C<sub>10</sub>H<sub>8</sub>F<sub>6</sub>N<sub>8</sub>O [Cc] by r2SCAN+rVV10 → electron effective mass m<sub>e</sub>* along the a direction 3.8 mₑ
CsCuSeBr6 [C2] by r2SCAN+rVV10 → m<sub>e</sub>* at 19° from [10−1] 2.4 mₑ, m<sub>e</sub>*[010] 8.8 mₑ, m<sub>e</sub>* at 14° from [101] 13 mₑ
Mo<sub>2</sub>CrKO<sub>8</sub> [P-3m1] by r2SCAN+U → in-plane (ab) electron effective mass 1.6 mₑ, m<sub>e</sub>*[001] 35 mₑ
C<sub>14</sub>H<sub>12</sub>O<sub>3</sub> [P-1] by r2SCAN+rVV10 → effective electron mass at 5° to the a direction 1.3 mₑ, effective mass of electrons (8° from the normal to the a–c plane) 12 mₑ
MoGdO<sub>4</sub>Br [P-1] by DFT-r2SCAN → m<sub>e</sub>* at 13° from [101] 1.3 mₑ, m<sub>e</sub>* at 11° from [110] 2.1 mₑ, m<sub>e</sub>* at 19° from [1−10] 2.3 mₑ
Sn<sub>2</sub>Hg<sub>3</sub>Ag<sub>4</sub>Se<sub>9</sub> [P1] by r2SCAN+rVV10 → effective mass of electrons at an angle of 27° to the normal of the (100) plane 0.14 mₑ, electron effective mass at 14° from the b axis 0.15 mₑ, m<sub>e</sub>* at 9° from [11−1] 0.20 mₑ
PtNiTeO<sub>6</sub> [P4<sub>2</sub>nm] by r2SCAN+U → in-plane (ab) electron effective mass 0.52 mₑ, m<sub>e</sub>*[001] 0.92 mₑ
Ca<sub>2</sub>LiAtO<sub>6</sub> [R-3] by DFT-r2SCAN → in-plane (ab) electron effective mass 1.4 mₑ, m<sub>e</sub>*[001] 0.64 mₑ
Cm(NO<sub>3</sub>)(OH)<sub>2</sub> [P2<sub>1</sub>] by r2SCAN+rVV10 → m<sub>e</sub>*[010] 3.7 mₑ, effective mass of electrons at an angle of 11° to the crystallographic c axis 48 mₑ
Ag2CuHF6 [Pmn21] by DFT-r2SCAN → electron effective mass m<sub>e</sub>* along the a direction 1.6 mₑ, m<sub>e</sub>*[010] 6.0 mₑ, m<sub>e</sub>*[001] 38 mₑ
VNb<sub>2</sub>Li<sub>3</sub>O<sub>6</sub> [C2/m] by r2SCAN+U → m<sub>e</sub>*[010] 0.83 mₑ, effective mass of electrons at an angle of 2° to the crystallographic c axis 14 mₑ
BeCa<sub>2</sub>N<sub>2</sub> [I4/mmm] by DFT-r2SCAN → in-plane (ab) electron effective mass 0.43 mₑ, m<sub>e</sub>*[001] 0.28 mₑ
C<sub>8</sub>H<sub>10</sub>O<sub>3</sub> [P2<sub>1</sub>] by r2SCAN+rVV10 → electron effective mass m<sub>e</sub>* along the a direction 2.0 mₑ, electron effective mass perpendicular to the ab plane 12 mₑ, m<sub>e</sub>*[010] 33 mₑ
C<sub>14</sub>H<sub>20</sub>O<sub>8</sub> [C2] by r2SCAN+rVV10 → m<sub>e</sub>* at 12° from [101] 7.0 mₑ, m<sub>e</sub>*[010] 13 mₑ, m<sub>e</sub>* at 25° from [10−1] 40 mₑ
GaGd<sub>2</sub>SbO<sub>7</sub> [Imma] by DFT-r2SCAN → electron effective mass m<sub>e</sub>* along the a direction 0.37 mₑ, m<sub>e</sub>*[001] 0.40 mₑ, m<sub>e</sub>*[010] 0.41 mₑ
RbK5H6 [C2/m] by DFT-r2SCAN → electron effective mass at 15° from the normal to the ab plane 0.50 mₑ, effective electron mass at 15° to the a direction 0.54 mₑ, m<sub>e</sub>*[010] 0.57 mₑ
RbBF4 [Cmcm] by DFT-r2SCAN → electron effective mass m<sub>e</sub>* along the a direction 0.63 mₑ, m<sub>e</sub>*[001] 0.63 mₑ, m<sub>e</sub>*[010] 0.65 mₑ
Cr<sub>2</sub>Ca<sub>2</sub>O<sub>7</sub> [P-1] by r2SCAN+U → effective electron mass at 5° to the a direction 3.2 mₑ, electron effective mass at 18° from the b axis 11 mₑ, electron effective mass at 18° from the normal to the ab plane 28 mₑ
MnMgBi<sub>2</sub>Se<sub>4</sub>Br<sub>2</sub> [C2/m] by r2SCAN+rVV10 → m<sub>e</sub>*[010] 0.20 mₑ, electron effective mass at 24° from the normal to the ab plane 0.57 mₑ, m<sub>e</sub>* at 13° from [10−1] 1.4 mₑ
Ti<sub>3</sub>Ac<sub>2</sub>Cs<sub>2</sub>O<sub>10</sub> [I4/mmm] by DFT-r2SCAN → in-plane (ab) electron effective mass 0.48 mₑ
Ba<sub>4</sub>TlSbO<sub>8</sub> [Cmmm] by DFT-r2SCAN → m<sub>e</sub>*[010] 0.42 mₑ, m<sub>e</sub>*[001] 0.51 mₑ, electron effective mass m<sub>e</sub>* along the a direction 0.53 mₑ
MnVF4 [Cmmm] by r2SCAN+U → m<sub>e</sub>*[001] 0.54 mₑ, electron effective mass m<sub>e</sub>* along the a direction 0.56 mₑ, m<sub>e</sub>*[010] 0.58 mₑ
MgMnO<sub>5</sub>P [Cc] by r2SCAN+U → electron effective mass at 9° from the normal to the ab plane 1.5 mₑ, effective electron mass at 9° to the a direction 2.0 mₑ
VCr<sub>2</sub>I<sub>6</sub> [C2/m] by r2SCAN+U+rVV10 → m<sub>e</sub>*[010] 0.77 mₑ, m<sub>e</sub>*[001] 1.4 mₑ, conduction-band effective mass along the bc-plane normal 10 mₑ